Simulation summary

Compound & Space group & System & Theory & Square root of the one-axis MSD of nickel atoms at 298 K calculated with the r²SCAN functional [Å] \\
\hline
Ni$_{3}$Si$_{4}$ & R$\bar{3}$m, No. 166 & element: Ni & r2SCAN, harmonic & 0.073 \\